{"formula": "[MnBr(H2O)5]⁺ dissolved in water", "case": "octahedrally coordinated, sextet spin state", "xc": "B3LYP-D4/C-PCM with no outer waters", "bond distance between Mn and Br [Å]": 2.588, "shortest Mn–O(aqua) bond length [Å]": 2.236, "longest Mn–OH2 bond length [Å]": 2.254}